Computed values

With DFT-r2SCAN, we obtain for Cu2O3 in R-3c a largest atomic moment of 0.83 μB, a magnetisation of 0.00 T and a lead of parallel spins over the best other order of -133 meV per magnetic atom.

Calculations on Rb2KAlF6 in Fm-3m with DFT-HSE06 yield a computed least direct gap of 8.72 eV, a density of 3.50 g/cm³ and an energy above competing phases of -17 meV/atom. In experiments on Rb2KAlF6 (Fm-3m), the density is 3.554 g/cm³ (elpasolite, single crystal, 293 K, X-ray density, single-crystal X-ray diffraction).

Calculations on IrSBr in R-3 with r2SCAN+rVV10 yield a net magnetic moment of 0.0 μB per atom.

With DFT-r2SCAN, we obtain for HfOs2Si2 in I4/mmm a density of 13.10 g/cm³, an energy above competing phases of 98 meV/atom, a cohesive energy of 6.98 eV/atom and a states at Fermi level of 0.34 per eV per atom.

Calculations on RhBiSe in P2₁3 with r2SCAN with spin-orbit coupling yield a spin splitting at the valence edge in r2SCAN of 212 meV, a spin splitting at the conduction edge in r2SCAN of 7 meV and a valley splitting of the valence edge in r2SCAN of 212 meV.

With DFT-PBE, we obtain for AlTaScC in P6₃mc a volume of 16 Å³ per atom.

Calculations on BiPd₈Gd in P4/m with DFT-r2SCAN (remark: the magnetic order is undecided) yield a net magnetic moment of 0.7 μB per atom.

Calculations on YPbCl₅ in C2 with r2SCAN+rVV10 yield a volume of 25 Å³ per atom.

With r2SCAN+U, we obtain for RuTiRb₄O₆ in Amm2 a net magnetic moment of 0.0 μB per atom.

Calculations on ThLaOF₅ in P6̄m2 with DFT-r2SCAN yield a formation energy of -4.4 eV per atom.

With DFT-r2SCAN, we obtain for NbAcBa₂O₆ in P2₁ a density of 6.80 g/cm³ and a cohesive energy of 6.33 eV/atom.

Calculations on Cu₂KTe₂ in I4/mmm with r2SCAN+rVV10 yield a density of 5.58 g/cm³, an energy above competing phases of -16 meV/atom, a cohesive energy of 3.33 eV/atom and a states at Fermi level of 0.33 per eV per atom.